DFT results

RbNiCl3 [P6_3/mmc, no. 194] / DFT-PBEsol / calculated widest gap near the Fermi level: 0.870 eV / calculated gap between filled and empty levels: 0.870 eV
TaNbN2 [P-6, no. 174], zirconium on the tantalum site (3-fold site), 1 in 9 / DFT-PBE / lattice constant a: 5.244 Å / lattice constant c: 5.851 Å / mean distance from the doped site to its 3 nearest neighbours: 2.109 Å / change in volume per atom: 0.495 %
MgZn2O3 [P31m, no. 157], neutral magnesium on the zinc site (site 2 of 2), 36-atom cell, from the pure elements / MACE-MPA-0 (machine-learned potential) / defect formation energy: -2.37 eV
AgPS3 [C2/m], (110) surface, 11.3 Å film / DFT-PBE / mean distance to the nearest neighbour: 2.138 Å / distance between the film's outermost nuclei: 9.420 Å / shortest distance between two atoms: 1.990 Å
NiCu5 [C2/m], (100) surface, 12.2 Å film / DFT-PBEsol / mean distance to the nearest neighbour: 2.480 Å / distance between the film's outermost nuclei: 10.16 Å / shortest distance between two atoms: 2.467 Å
NbS2, sheet / DFT-r2SCAN / density of states within about 0.4 eV of the Fermi level: 0.686 states/eV per atom / highest zone-centre vibration of the computed cell: 387.0 cm⁻¹
Ge6SeTe5 [Cm, no. 8], neutral missing tellurium atom (site 1 of 5), 36-atom cell, from the pure elements / MACE-MPA-0 (machine-learned potential) / defect formation energy: 2.06 eV
K5Cl4Br [R-3m, no. 166], (11-20) surface, 6.8 Å film / DFT-PBE / ionization energy: 5.46 eV
Ge3H, isolated sheet, with Cl for the outermost H / DFT-HSE06 / ionization energy: 6.37 eV
NbWSi4 [C2/m] / DFT-PBE / volume: 14.2 Å³/atom
GaYO3 [R-3c] / DFT-PBE / mean electronic relative permittivity: 4.636 / long-wavelength refractive index (mean over directions): 2.153 / birefringence (extraordinary less ordinary index): -0.081
TaWSi4 [P-1, no. 2] / DFT-r2SCAN / elastic Debye temperature: 593.0 K
InGaNSb [R3m, no. 160], (11-20) surface, 3.9 Å film / DFT-PBEsol / ionization energy: 5.11 eV
B3N2P [P3m1, no. 156] / DFT (LDA) / density of states within about 0.4 eV of the Fermi level: 0.031 states/eV per atom
GeSiO4 [Pc, no. 7], (010) surface, 14.3 Å film / SevenNet-0 (machine-learned potential) / surface energy: 1.41 J/m2
CoAl6 [C2/m, no. 12], (001) surface, 19.0 Å film / MEAM (force field) / surface energy: 0.95 J/m2
Ni3Fe [Pmmn, no. 59], (100) surface, 6.1 Å film / DFT-PBE / work function: 4.97 eV
MgCoO2 [Pmn2_1, no. 31], (100) surface, 4.9 Å film / DFT-PBE (remark: not the ground state) / surface energy: 0.90 J/m2
Cd3HgSeTe3 [R3m], P substituting for Se, 1 in 4 / DFT (LDA) (remark: doubtful) / substitution energy: 1.36 eV
Mg3Zn2O5 [I4/mmm, no. 139], (110) surface, 4.2 Å film / DFT-PBEsol / mean distance to the nearest neighbour: 2.098 Å / distance between the film's outermost nuclei: 2.232 Å / shortest distance between two atoms: 2.095 Å
FeNiCl4 [C2/m, no. 12] / DFT (LDA) / calculated band gap: 0.00 eV
InAl2Sb3 [I-4m2, no. 119], (100) surface, 6.7 Å film / r²SCAN+D4 (remark: doubtful: it includes the strain energy of another functional's geometry) / surface energy: 0.68 J/m2
PdAuSn8, film, in (010) orientation,, about 12 Å thick (on the ordered crystal's own axes), with Bi for the outermost Sn / rev-vdW-DF2 (remark: doubtful) / density of states within about 0.2 eV of the Fermi level: 0.590 states/eV per atom
Zn2Ge2AsP3 [C2, no. 5] / PET-OMat-S (machine-learned potential) / volume: 21.2 Å³/atom